Relaxed structures from a DFT study of the gas-phase ligand exchange IrCl(CO)3 + SiH(CH3)3 → IrH(CO)3 + SiCl(CH3)3

They can include metastable forms and fragments. Learned potentials proposed many of the starting structures.

An intermediate (6 C, 1 Cl, 10 H, 1 Ir, 3 O and 1 Si atoms, singlet), relaxed in ωB97X-D3(BJ):
22
pbc="F F F"
Ir -1.449 -0.264 0.797
C -2.944 -0.749 2.115
O -3.69 -1.038 2.912
C -1.821 1.55 0.506
O -2.027 2.66 0.349
C -2.175 -0.985 -0.918
O -2.515 -1.42 -1.906
Cl -0.607 -2.459 1.209
C 2.082 -0.187 1.022
H 1.99 -1.18 1.485
H 3.069 -0.113 0.538
H 2.034 0.572 1.819
Si 0.732 0.087 -0.241
H -0.584 0.221 2.065
C 0.962 -1.096 -1.677
H 0.289 -0.861 -2.518
H 1.997 -1.017 -2.052
H 0.788 -2.137 -1.369
C 0.924 1.83 -0.922
H 1.914 1.924 -1.399
H 0.166 2.067 -1.685
H 0.864 2.595 -0.132
